Computed values

## clean m-ZrO₂(-111), surface Zr atom (bonded to 6 O, and to S of the adsorbate; 1.1 Å below the adsorbate-free surface's top heavy atom) beside intact adsorbed H2S, coverage 0.75 × 10¹⁴ cm⁻²
r2SCAN+rVV10 results
remark: at best metastable, as a reacted form is lower
shortest Zr-O bond distance: 2.08 Å
longest Zr-O bond distance: 2.30 Å
surface–adsorbate Zr–S bond length: 2.85 Å